{"formula": "ordered GeSe0.25S0.75", "sg": "P-1, No. 2", "case": "P(i), an ordered alloy", "xc": "DD-RSH-CAM", "shortest P–S bond length, q = +3 [Å]": 2.10, "shortest P–S bond length, q = +1 [Å]": 2.08, "shortest P–S bond length, q = 0 [Å]": 2.04, "shortest P–S bond length, q = -1 [Å]": 2.04}